* IrPd$_5$Si$_3$ in I$\bar{4}$m2: HSE06 elastic stiffness constant C$_{33}$ 329.9 GPa, elastic stiffness constant C$_{44}$ 48.79 GPa, VRH Poisson's ratio 0.343, polycrystalline longitudinal sound velocity 5.303 km s⁻¹, aggregate shear-wave velocity V$_S$ 2.591 km s⁻¹, Debye temperature from elastic wave velocities 351.1 K
* C$_4$H$_{12}$P$_{10}$S$_8$ in P$\bar{1}$, pressurized to 1 GPa: PET-MAD-S 1.6+D3(BJ) (machine-learned potential) (remark: doubtful: it relaxed to a cell whose proportions differ from the given one's by over 8%; without LO-TO splitting) highest optical phonon frequency at Γ 2675 cm⁻¹
* Pb$_2$MgCdSn$_2$Se$_6$ in C2, -1.5% (010) biaxial strain: HSE06 lattice constant a 7.205 angstrom, unit-cell parameter b 12.77 angstrom, unit-cell parameter c 7.208 angstrom, calculated density 6.763 g/cm^3, mean NN distance 2.830 angstrom, d$_{min}$(Se–first shell) 2.738 angstrom
* HfNi$_2$As$_2$ in I4/mmm: PET-OMat-S (machine-learned potential) elastic stiffness constant C$_{11}$ 207.0 GPa, elastic stiffness constant C$_{12}$ 124.0 GPa, elastic stiffness constant C$_{13}$ 134.8 GPa, elastic stiffness constant C$_{33}$ 150.7 GPa, elastic stiffness constant C$_{44}$ -6.09 GPa